Calculated properties

DFT (PBE) predicts that Li2TaNbO6 (space group #38) (under biaxial strain of +3% in the (100) plane) has a maximum first-shell bond length around lithium of 2.152 angstrom and a perpendicular strain ε⊥ along the (100) normal of -1.377 %.
DFT (PBE) gives Li3SbNi2O6 (space group #15) (under biaxial strain of +0.75% in the (100) plane) a maximum first-shell bond length around lithium of 2.281 angstrom and a perpendicular strain ε⊥ along the (100) normal of -0.415 %.
DFT (PBE) gives Li3AlAs2Mo2O14 (space group #2) (+1.2% strain applied along the [001] axis) a maximum first-shell bond length around lithium of 2.394 angstrom and a mean transverse strain ε_trans of -0.242 %.
DFT (PBEsol) predicts that monoclinic LiBO2 (-2.25% strain applied along the [001] axis) has a maximum first-shell bond length around lithium of 1.980 angstrom and a mean transverse strain ε_trans of 0.069 %.
DFT (PBEsol) predicts that AgLiH2O2 (space group Pm) (at 16 GPa) has a maximum first-shell bond length around lithium of 1.902 angstrom and a volume strain εV of -22.28 %.
DFT (PBE) gives Li3SnC2 (space group Imm2) (at 4 GPa) a maximum first-shell bond length around lithium of 2.287 angstrom and a volume strain εV of -12.53 %.
DFT (PBEsol) gives LiC (space group #71) (under biaxial strain of +4.5% in the (001) plane) a maximum first-shell bond length around lithium of 2.518 angstrom.
DFT (PBEsol) predicts that LiNbO3 (space group C2/m) (-0.8% uniaxial strain along [100]) has a maximum first-shell bond length around lithium of 2.060 angstrom and a mean transverse strain ε_trans of 0.164 %.